Calculated properties

Formula  Symmetry  Case  Theory  Remark  Result
lone sodium (Na) atom on free-standing pristine monolayer 1H-WSe₂, lattice stretched 4% in both in-plane directions  -  -  r²SCAN+rVV10  not checked against measurements  barrier to pass through the sheet from where it lands 4.00 eV
Ge(100)-(2×1)-H with singly H-terminated dimer atoms  -  reaction Ge-H* + SiH2Cl2 → Ge-SiH2Cl* + HCl (ligand exchange on a hydrogen-ended surface), 1.28 nm² cell  transition-state theory on HSE06-D3(BJ)//r²SCAN+rVV10  not checked against measurements  log10 of the rate constant of crossing the barrier in s⁻¹ (from the adsorbed state, 300 °C) -1.5; log10 of the rate constant of crossing the barrier in s⁻¹ (from the adsorbed state, 400 °C) 0.7
GaAs (gallium(III) arsenide)  -  Te on the As site, charge +1, atom: Ga with 3 As at 2.43 Å and 1 Te at 2.68 Å, 2.7 Å from the defect  r²SCAN ΔSCF  such values missed their lab check, which had only other elements; one k-point can split like atoms by about 0.3 eV  core-level Ga 2p binding-energy shift (relative to the perfect crystal) 0.47 eV; initial-state part of the Ga 2p shift (relative to the perfect crystal) 0.47 eV; final-state (screening) part of the Ga 2p shift (relative to the perfect crystal) 0.00 eV
NiSi(010) surface step SiCl₂I₂(ad) → SiCl₂I(ad) + I(ad) (Ni/Si-terminated, cell edges b < a < c)  -  -  r²SCAN+rVV10//rev-vdW-DF2  not checked against measurements  reaction energy (each species adsorbed separately) -1.69 eV
HfZrO₄ (HZO)  Pc, monoclinic  C on the O site adjacent to Y on the Zr site, polar orthorhombic phase, Hf and Zr in alternate (001) planes, charge +2, at a 4-fold site of O, C1 symmetry, local vibrational mode: the 2nd highest of 2, an asymmetric O-C-O stretch  PBEsol at r²SCAN's lattice  its lab check passed, but had no case like this  harmonic wavenumber 1011 cm-1
TaB₂ (tantalum diboride)  P6/mmm, hexagonal  Pd at an interstitial site  RPBE on r²SCAN geometries  not checked against measurements; it pushes an atom of B off its site  solution energy (against bulk Pd) 6.35 eV
hydroxylated (-111) surface of monoclinic HfO₂ with 2.3 terminal and 2.3 bridging OH groups per nm²  -  Cl atom (bonded to P) of intact adsorbed PCl3, coverage 0.76 per nm²  PBEsol ΔSCF on r²SCAN+rVV10 geometries  its lab check passed, but had no case like this; at best metastable, as a reacted form is lower  core-level Cl 2p3/2 binding energy (from the vacuum level of the adsorbate-free surface, calibrated to one measured line) 205.18 eV
Cl/Si(100)-(2×1) (two Cl per dimer, one on each atom)  -  recoil ejection of SiCl from the surface, kick 50° from the outward normal at a random open azimuth to the group SiCl as a whole, which has 3 Si-Si bonds to the surface and whose Si lies 1.94 Å below the highest atom, 1.18 nm² cell at 0 K, one trajectory after a recoil of 8.587 eV, the departing fragment being the kicked atoms with any ligands that hung on them, less any that have broken away  r²SCAN molecular dynamics  may be off, as the trajectory didn't conserve energy well  magnetic moment within the departing fragment's atomic spheres (at 589.18 fs) 0.00 μB